Calculated properties

Crystal  Case  Theory  Remark  ΔE$_{B}$(O 1s, initial state) with respect to the pristine-film O average [eV]  Initial-state ΔBE(O 1s) vs. the same atom without the defect [eV]
amorphous phase of InGaZnO$_{4}$ (3 K/ps quench)  O atom (bonded to 1 In, 1 Ga and 2 Zn; 3.85 Å from the defect) at interstitial H (charge -1; as H on metal; nearest metals Zn at 1.6 Å, Ga at 2.0 Å, Zn at 2.2 Å, Zn at 2.8 Å and Ga at 2.9 Å)  r²SCAN  not checked against measurements; a learned potential made the glass; usually not the lowest form at this charge; without the cell's charged background, about 0.2 eV higher per unit of positive charge; with the core hole its sign may differ  0.26  -0.26